First-principles data

[r²SCAN+rVV10] bare Mo(110) surface, full inhibitor layer of C6H6 (bound by C6H6 → C6H5* + ½ H2), surface cell area 1.54 nm², 2.6 molecules nm⁻²: mean C-Mo bond length to the surface = 2.34 Å, Bader charge of the largest adsorbed moiety of a molecule, averaged over the molecules = -1.51 e, inhibitor-induced change in the dipole moment of the cell, relative to the uninhibited surface, positive if its positive end points away from the surface = 1.09 e Å